DFT results

1. gaseous AlI2, name: aluminium diiodide: B2GP-PLYP-D3(BJ)//ωB97X-D3(BJ) (remark: not checked against measurements) VIE 7.89 eV, vertical EA 1.88 eV, electron affinity (adiabatic) 2.55 eV, VDE (anion) 2.92 eV
2. gaseous PtOCl, name: chlorooxoplatinum: PBE0-D3(BJ)//ωB97X-D3(BJ) (remark: not checked against measurements; a ground state's spin is unsure) VIE 10.46 eV, IE_ad 10.44 eV, vertical EA 2.96 eV, electron affinity (adiabatic) 3.48 eV
3. gaseous TaF5(NCMe), name: (acetonitrile)pentafluorotantalum: B2GP-PLYP-D3(BJ)//ωB97X-D3(BJ) (remark: not checked against measurements; an electronic state is unsure) VIE 13.96 eV
4. gaseous WFCl4, name: tetrachlorofluorotungsten: ωB97M-V//ωB97X-D3(BJ) (remark: not checked against measurements) VIE 9.17 eV, IE_ad 8.83 eV, vertical EA 3.07 eV, electron affinity (adiabatic) 3.38 eV, VDE (anion) 3.69 eV
5. gaseous MoH(CO)3, name: tricarbonylhydridomolybdenum: CCSD(T)//ωB97X-D3(BJ) (remark: not checked against measurements) VIE 8.10 eV, IE_ad 7.15 eV, vertical EA 2.39 eV, electron affinity (adiabatic) 3.15 eV, VDE (anion) 3.55 eV
6. gaseous InMe2Cl, name: chlorodimethylindium: ωB97M-V//ωB97X-D3(BJ) (remark: not checked against measurements) VIE 9.80 eV, IE_ad 8.96 eV, electron affinity (adiabatic) 0.82 eV, VDE (anion) 1.74 eV
7. gaseous MoF, name: molybdenum monofluoride: r2SCAN-D4//ωB97X-D3(BJ) (remark: not checked against measurements) VIE 8.31 eV, IE_ad 8.26 eV, vertical EA 0.61 eV
8. gaseous SiMe(NMe2)2, name: bis(dimethylamido)(methyl)silicon: ωB97M-V//ωB97X-D3(BJ) (remark: not checked against measurements) VIE 6.30 eV, IE_ad 5.00 eV, vertical EA 0.20 eV, electron affinity (adiabatic) 1.03 eV, VDE (anion) 1.61 eV